Simulation summary

## TiNb3V7Mo (P3m1)
r²SCAN results
clean-limit λL (r2SCAN, SOC-corrected where applicable): 100 nm
ξ_clean (r²SCAN, incl. spin-orbit coupling correction, if any): 328 nm
λ⟨ω²⟩ (r2SCAN, with any SOC correction): 246 meV²
r2SCAN logarithmically averaged phonon energy ħω_log, with the spin-orbit coupling correction if any: 20.5 meV
thermodynamic critical field Hc at 0 K: 8 mT